{"formula": "HoPO4", "sg": "I41/amd", "case": "(110) surface, ending in 2 O over HoP, from the bulk band edges", "xc": "r²SCAN", "remark": "4f levels left out", "conduction band minimum below the vacuum level [eV]": 1.4}
{"formula": "anti-Ruddlesden–Popper Ca4As2O", "case": "(103) facet, top layer half a layer of Ca, then As, from the bulk band edges", "xc": "r²SCAN", "conduction band minimum below the vacuum level [eV]": 0.7}